Calculated properties

r2SCAN meta-GGA run on Zn2SnO4 [P4_122], point defect Ni_Zn, substitutional site 4a, coordination number 6 with O ligands, mean bond length at the site 2.13 Å finished: distance from the Ni atom to its nearest neighbour, O (charge +2) = 1.91 Å, displacement of the Ni atom from the lattice site (charge +2) = 0.13 Å, distance from the Ni atom to its nearest neighbour, O (charge +1) = 1.93 Å, displacement of the Ni atom from the lattice site (charge +1) = 0.13 Å, distance from the Ni atom to its nearest neighbour, O (charge 0) = 2.06 Å, displacement of the Ni atom from the lattice site (charge 0) = 0.09 Å